Simulation summary

[r2SCAN+rVV10] otherwise clean Si0.5Ge0.5(001)-(2×1) coherently strained to Si (−2.0% strain), reaction CH2* → CH* + H* (decomposition of an adsorbed fragment; the group's H moves to a surface Ge atom that is bonded to its site) bridging neighbouring atoms of two dimers in one row (Si and Si), cell cross-section 2.36 nm² parallel to the surface (remark: a state with two lone dangling bonds may have a lower, spin-polarized form; may include a dimer's change of tilt; one random arrangement of the alloy; other bonds change too; the path was followed in a higher electronic state): zero-point correction to the reaction energy = -0.13 eV
[r2SCAN+rVV10] Y adatom on Ti(0001) (remark: this method missed its lab check on barriers): hopping diffusion barrier in the easiest direction = 0.071 eV
[HISS] zircon-type ZrSiO4, vacancy on the Si sublattice, net magnetization 1 μB (q = -1), 0 μB (q = -2), metastable geometry for q = -1 (remark: one charge is never the lowest (negative U); such values missed their lab check): emission width at 0 K (electron capture at charge -1) = 0.53 eV, emission width at 0 K (hole capture at charge -2) = 0.62 eV
[r2SCAN+rVV10] polar orthorhombic (Pca21) Hf0.25Zr0.75O2 with Ti on 6.25% of the cation sites, stress-free, one quasi-random Zr23Hf7Ti2O64 cell, uniform polarization reversal with the polar and spacer layers swapping roles (remark: another path to the same state is lower): volume per cation site (at the transition state) = 35.71 Å³, calculated band gap (at the transition state) = 3.89 eV
[r2SCAN+rVV10] short-circuited MoN(0001)/Al0.86Sc0.14N(0001)/MoN(0001) capacitor with a wurtzite film and Mo-terminated electrodes, thickness 8 cation planes, zigzag-chain ordered alloy (minority cation), NiAs-type MoN electrodes strained to the film's lattice, abrupt monodomain model, planes counted from the electrode P points away from (remark: not checked against measurements): mean cation Bader charge in cation plane 1 = 2.30 e, mean cation Bader charge in cation plane 2 = 2.32 e, mean cation Bader charge in cation plane 3 = 2.32 e, mean cation Bader charge in cation plane 4 = 2.32 e, mean cation Bader charge in cation plane 5 = 2.32 e, mean cation Bader charge in cation plane 6 = 2.32 e
[HSE06+D3(BJ)] near-interface W vacancy in the amorphous HfO2/monolayer WSe2 stack, distance 3.2 Å from interface 1 into the WSe2 monolayer, site bonded to 6 Se atoms (remark: one site in one model; a metastable level; the carrier is trapped on other atoms nearby; not converged with the cell's size; this method missed its lab check): vertical level above valence band of monolayer WSe2 (charge -2 to -3) = 1.48 eV, relaxation energy after the vertical transition (charge -2 to -3) = 0.29 eV, vertical level above valence band of monolayer WSe2 (charge -3 to -2) = 1.02 eV, relaxation energy after the vertical transition (charge -3 to -2) = 0.16 eV, mass-weighted displacement ΔQ between the charge states (-2/-3) = 2.9 amu^½ Å
[ωB97M-V//ωB97X-D3(BJ)] gaseous S(NHMe)(NEtMe), name: (ethylmethylamido)(methylamido)sulfur (remark: the ion is at best metastable): S 3p share of the extra electron's orbital in the fragmented anion = 74 %, N 2p share of the extra electron's orbital in the fragmented anion = 17 %, H 1s share of the extra electron's orbital in the fragmented anion = 4 %, root-mean-square radius of the extra electron's orbital in the fragmented anion = 1.7 Å
[DFT (PBEsol)] pristine hexagonal La2O3(0001), band of the rock of CH3 bonded to N (mixed with the N-C stretch of CH3 bonded to N; the highest in wavenumber of 4 such; one mode per cell) at the reacting site after the step SiMe3(NMe2) → SiMe3* + NMe2*, cell covering 1.2 square nanometres (remark: not checked against measurements; the product may have lower forms): infrared intensity (per cell, field normal to the surface) = 2.6 km/mol
[RPBE on r2SCAN geometries] HfB2 (P6/mmm), dissolved Ti, Δμi ≤ 0 and vacancy E_f ≥ 0 as the only bounds on the rich limits, no limits from other compounds (remark: not checked against measurements; may not be converged with the cell's size; this route is in doubt): equilibrium activation energy of diffusion as an interstitial, from its most stable site (Hf-rich) = 12.80 eV, equilibrium activation energy of diffusion as an interstitial, from its most stable site (B-rich) = 15.74 eV
[HSE06 hybrid DFT] ZnTe (F-43m), vanadium (V, which isn't a vacancy) on Zn's site (remark: this method missed its lab check on levels): emission width at 300 K (electron capture at charge +1) = 0.30 eV
[r2SCAN on r2SCAN+rVV10 geometries] W(110) (clean surface), C atom (in C2H5N; bonded to 3 H and N) of the adsorbed product of the step NMe2* → MeN=CH2* + H* (earlier: NMe2 is adsorbed alone), surface coverage 0.88 nm⁻² (remark: the product may have lower forms): Bader charge of C (ground state) = 0.30 e, Bader charge of C (with the core hole, counting its charge) = -0.80 e, adsorbate's gain of Bader electrons with the core hole (which overstates the charge transfer) = 0.50
[DD-RSH-CAM + a hydrogenic model with r2SCAN's band mass] rock-salt PbSe, Au-on-Pb substitution (remark: spin-orbit coupling matters here, and is left out; less sure for a partly filled d or f shell; this method missed its lab check): transition level above valence band (0/-1) = 0.00 eV, transition level below conduction band (0/-1) = 0.54 eV
[r2SCAN meta-GGA] baddeleyite (ZrO2), Hf–O complex (Hf_Zr–O_i), in the q = +2 charge state (remark: such values missed their lab check, which had only other elements): initial-state Zr 3d binding-energy shift from the perfect crystal (one atom 2.6 Å from the defect's centre) = 0.41 eV, initial-state Zr 3d binding-energy shift from the perfect crystal (one atom 3.1 Å from the defect's centre) = 0.64 eV, initial-state Zr 3d binding-energy shift from the perfect crystal (one atom 3.2 Å from the defect's centre) = 0.52 eV
[r2SCAN meta-GGA] a-In–Ga–Zn–O with cation ratio In:Ga:Zn = 3:2:1, In atom (bonded to 6 O; to 7 O without the defect; 2.96 Å from the defect) at interstitial H (charge +1; as a hydroxyl; nearest metals Ga at 2.4 Å, In at 2.5 Å, In at 2.8 Å, In at 2.9 Å and In at 3.0 Å) (remark: not checked against measurements; a learned potential made the glass; without the cell's charged background, about 0.2 eV higher per unit of positive charge; with the core hole its sign may differ): initial-state In 1s binding-energy shift (relative to its element's mean in the defect-free film) = 0.48 eV, initial-state In 1s binding-energy shift (relative to the same atom without the defect) = 0.18 eV
[HSE06 hybrid DFT] HfZrO4 (Pc), Mg–H complex (Mg_Hf–H_i), polar orthorhombic phase, Hf and Zr in alternate (001) planes, charge 0, spin 1/2, about C1 symmetry, nucleus: O with 2 Hf at 2.02 to 2.22 Å and 1 Zr at 2.17 Å, 2.59 Å from the atom with the most spin (remark: this charge is never the stable one): isotropic ¹⁷O hyperfine coupling a = -14.2 MHz, axial ¹⁷O hyperfine coupling b (A∥ = a + 2b) = -12.5 MHz, quadrupole coupling eQVzz/h of ¹⁷O = 1.87 MHz, field-gradient asymmetry η = 0.71, net spin on the atom (in its Voronoi cell) = 0.071 electrons, net s spin on the atom (in its PAW sphere) = 0.002 electrons
[r2SCAN meta-GGA] amorphous In-Ga oxide (In:Ga = 2:1), In atom (bonded to 6 O; to 5 O without the defect; 2.62 Å from the defect) at an O vacancy holding two H (charge 0; as two H on metals; the missing O was bonded to 2 In and 2 Ga; nearest metals In at 1.9 Å, Ga at 2.1 Å, In at 2.1 Å, Ga at 2.9 Å and Ga at 3.4 Å) (remark: not checked against measurements; a learned potential made the glass; includes a lasting rearrangement of the glass; with the core hole its sign may differ): initial-state In 1s binding-energy shift (relative to its element's mean in the defect-free film) = -0.36 eV, initial-state In 1s binding-energy shift (relative to the same atom without the defect) = -0.19 eV
[HSE06 hybrid DFT] Ga substituting for Al near the interface of Al2O3 on Al0.25Ga0.75N(0001), 4.8 Å into amorphous Al2O3 from interface 1 (Ga face, (0001), of Al0.25Ga0.75N), site bonded to 4 O (remark: one site in one model; one charge is only metastable; the glass itself may hold the carrier; this method missed its lab check): transition level above valence band of amorphous Al2O3 (0/-2) = 4.40 eV, transition level below conduction band of amorphous Al2O3 (0/-2) = 1.04 eV
[harmonic transition-state theory on r2SCAN+rVV10//rev-vdW-DF2] the reaction SiH3N(CH3)2* → N(CH3)2* + SiH3* on Co/Si-terminated CoSi(100) precovered with 1.9 (EtCp) per nm², 1.56 nm² cell (remark: the same calculation in rev-vdW-DF2 missed its lab check on clean surfaces' barriers; an adsorbed state may be short-lived; it may split as it lands; the energy of spin polarization is rev-vdW-DF2's; only an estimate, as no saddle converged; the slab's lower magnetic state isn't used; may be too fast, as any rise to the separated fragments isn't counted): log10 of the forward rate constant in s⁻¹ (200 °C) = 3.3, log10 of the forward rate constant in s⁻¹ (300 °C) = 5.1, log10 of the forward rate constant in s⁻¹ (400 °C) = 6.3
[ωB97X-D3(BJ)] the gas-phase protolysis Ru(CH2CHCH2)2(cod) + HCOOH → Ru(CH2CHCH2)(HCOO)(cod) + CH3CHCH2, cod: 1,5-cyclooctadiene: activation entropy at 298 K and 1 bar (from separated reactants, singlet path) = -166.9 J/(mol K), zero-point contribution to the activation enthalpy (from separated reactants, singlet path) = -9.1 kJ/mol
[r2SCAN meta-GGA] interstitial-type O defect near the boundary of non-crystalline HfO2 on non-crystalline InGaZnO4, 0.0 Å into the amorphous HfO2 from interface 1, bonded to 2 O at charge +2, bonded to 1 Ga + 1 Hf + 1 Zn at charge -2, Fermi level at the VBM of amorphous InGaZnO4, against O2 molecules (remark: one site in one model; not checked against measurements): formation energy (charge +1) = 0.07 eV
[r2SCAN+rVV10] 4H-SiC(0001), with one H on each top Si atom, etch step (*C)2SiH2 + H(g) → (*C)SiH3 + *C• (H• breaking the Si-C back bond, from the Si side; once the site has reacted with 1 H2), 0.98 nm² cell (remark: on the hexagonally stacked one of this polytype's two terraces): change in the cell's outward dipole (with the products adsorbed, from the surface before the step) = 0.02 e Å
[r2SCAN on HSE06 geometries] C (Fd-3m), As on C's site next to interstitial C, charge +2, spin 1/2, about Cs symmetry, nucleus: As with 4 C at 1.78 to 1.82 Å, part of the defect, 2.35 Å from the atom with the most spin: quadrupole coupling eQVzz/h of ⁷⁵As = 40.1 MHz, net spin on the atom (in its Voronoi cell) = 0.012 electrons
[optB88-vdW//rev-vdW-DF2] TiBr4* + SiH3* → TiBr3* + SiH3Br* on the Si/Ti-terminated C54-TiSi2(131) surface, Miller indices referred to axes a < b < c (remark: the same calculation in rev-vdW-DF2 missed its lab check; a lower path, on which other bonds change too, may exist): activation barrier from the separately adsorbed reactants = 0.92 eV
[HSE06 hybrid DFT] α-quartz SiO2, Al–Cu complex (Al_Si–Cu_i), lowest-energy configuration for each charge state (remark: not checked against measurements): relaxation volume (charge +1, Fermi level at the valence band top) = 13.4 Å³, relaxation volume (charge +1, Fermi level at the conduction band bottom) = 30.3 Å³
[LAK on r2SCAN geometries] a-In–Ga–Zn–O with cation ratio In:Ga:Zn = 5:1:3, O vacancy with one H 2.3 Å away (charge 0; as H on metal; the missing O was bonded to 3 In and 1 Zn; the metals nearest to the vacant site are In at 1.9 Å, In at 2.0 Å, In at 2.7 Å, Zn at 2.7 Å and In at 3.4 Å) (remark: not checked against measurements; a learned potential made the glass; the structure isn't a minimum in HSE06; this form is never the stable one in HSE06): standard deviation of the whole ESR pattern from In, Ga and H hyperfine splittings = 196.9 mT, standard deviation of the whole ESR pattern from In, Ga and H hyperfine splittings (without the nucleus that adds most) = 121.4 mT, participation ratio of the spin (as a share of a cell of about 170 atoms) = 0.057
[r2SCAN meta-GGA] ZnO (P6_3mc), hexagonal wurtzite, compressive loading parallel to [2-1-10], cell otherwise free to deform: Young's modulus (at small strain) = 120 GPa
[HISS] P on In's site near the interface of Al2O3 on In-terminated InP(001), 0.9 Å into the InP from interface 1, the upper cation-terminated (001) face of InP against Al2O3, at a site bonded to 2 O + 2 P (remark: one site in one model; includes a wider rearrangement of the stack; not converged with the cell's size; a charge may be bound only by the small cell; the same calculation in HSE06 missed its lab check): effective correlation energy U (charge 0) = 0.95 eV
[r2SCAN meta-GGA] a-In–Ga–Zn–O with cation ratio In:Ga:Zn = 1:4:1, O atom (bonded to 3 Ga; 2.33 Å from the defect) at interstitial H (charge -1; as H on metal; nearest metals Ga at 1.8 Å, In at 1.9 Å, Ga at 2.2 Å, Ga at 3.2 Å and Ga at 3.3 Å) (remark: not checked against measurements; a learned potential made the glass; usually not the lowest form at this charge; includes a lasting rearrangement of the glass; without the cell's charged background, about 0.2 eV higher per unit of positive charge; with the core hole its sign may differ): initial-state O 1s binding-energy shift (relative to its element's mean in the defect-free film) = 0.17 eV, initial-state O 1s binding-energy shift (relative to the same atom without the defect) = -0.40 eV
[HSE06-D3(BJ)//r2SCAN+rVV10] Ge(110) surface with all other surface sites capped by H, reaction Si2Cl6(g) → SiCl3* + SiCl3* (dissociative adsorption) at two bonded surface atoms (bare Ge and bare Ge), cell cross-section 1.36 nm² parallel to the surface (remark: not checked against measurements): adsorption energy before reaction (negative if bound) = -0.67 eV, reaction energy (from the separated reactants to the product) = -1.83 eV
[DD-PBE0 on HSE06 geometries] baddeleyite-type HfO2, Sr–W complex (Sr_Hf–W_Hf), charge -1, spin 1/2, about C1 symmetry, nucleus: Hf with 7 O at 2.03 to 2.24 Å, 3.55 Å from the atom with the most spin (remark: hardly checked against measurements for such a metal; the isotropic part lacks core polarization): isotropic ¹⁷⁷Hf hyperfine coupling a = 6.14 MHz, axial ¹⁷⁷Hf hyperfine coupling b (A∥ = a + 2b) = 0.40 MHz
[RPBE//rev-vdW-DF2] the reaction Mo(PF3)6(g) + 2 SiH3N(CH3)2(g) → MoSi2(s) + 6 PF3(g) + 2 CH3NCH2(g) + 4 H2(g) (remark: this method missed its lab check, putting depositions too far uphill): electronic reaction energy = 2.82 eV, reaction free energy with each gas at 1 bar (200 °C) = -4.32 eV, reaction free energy with each gas at 1 bar (300 °C) = -5.62 eV, reaction free energy with each gas at 1 bar (400 °C) = -6.91 eV
[r2SCAN+rVV10] shorted metal/ferroelectric/metal capacitor with P4mm PbTiO3 (001) on SrO-ended SrRuO3(001) (bottom) and under SrO-ended SrVO3(001) (top), 17 cation planes thick, ending in TiO2, cubic perovskite SrRuO3 and cubic perovskite SrVO3 strained to fit the film, abrupt single-domain model, polarized away from the top interface, at the interface that the polarization points away from (remark: not checked against measurements): areal density of contacts from the film's Ti to the electrode's Sr = 26.6 per nm², shortest length of contacts from the film's Ti to the electrode's Sr = 3.38 Å, mean length of contacts from the film's Ti to the electrode's Sr = 3.38 Å, areal density of contacts from the film's Pb to the electrode's Sr = 6.6 per nm², shortest length of contacts from the film's Pb to the electrode's Sr = 4.07 Å, mean length of contacts from the film's Pb to the electrode's Sr = 4.07 Å